With DFT-r2SCAN, we obtain for Re solute at the bcc Mo Σ5 (001) twist grain boundary (substituting for Mo 0.4 Å from the boundary plane, one solute atom per 0.99 nm²) (remark: this method missed its lab check) a segregation energy from a substitutional site in bulk Mo (negative if bound) of -0.41 eV.